We ran DFT (PBE) on a (112̄0) slab of w-BN (5.1 Å film) and found that its ionisation energy is 6.56 eV.
When Mn2FeNi (space group P4mm) is calculated with PET-OMat-S (machine-learned potential), the wavenumber of the lowest-lying optical phonon at the Brillouin zone centre (negative if imaginary) is 145.5 cm⁻¹.
We ran Stillinger-Weber (force field) on monoclinic Cd₂Hg₃ZnSe₃Te₃ (space group Cm, monoclinic) and found that its bulk modulus is 50 GPa.
When orthorhombic ordered Hf₀.₇₅Zr₀.₂₅O₂ (space group Pmm2, orthorhombic) is calculated with DFT (LDA), the calculated largest Eg near the Fermi energy is 4.324 eV and the calculated energy separation between the highest filled and lowest empty states is 4.324 eV.
When the (010) surface of InGa2AlP4 (space group Cm) (4.0 Å film) is calculated with PBE0@PBE, the calculated direct gap Eg,dir is 3.544 eV.
We ran DFT (LDA) on a freestanding sheet of monoclinic Bi₅SbTe₉ (space group Cm, monoclinic) (2 layers) and found that its CBM depth below vacuum is 4.58 eV.
When hexagonal WSiC₂ (space group P6₃mc, hexagonal) is calculated with DFT (PBE), the E_form is 0.30 eV atom⁻¹.
When a neutral P monovacancy in rhombohedral ordered InP₀.₅Sb₀.₅ (space group R3m, rhombohedral) (28-atom cell) is calculated with DFT (LDA), the electronic DOS in a window of about ±0.4 eV centered on the Fermi energy is 0.260 states/eV per atom.